O transport along the Σ11 (113)/[1-10] symmetric tilt grain boundary in face-centred cubic Ag; DFT (r2SCAN) (remark: this method missed its lab check); segregation energy from the energetically most favorable site in bulk silver (negative if exothermic): -0.48 eV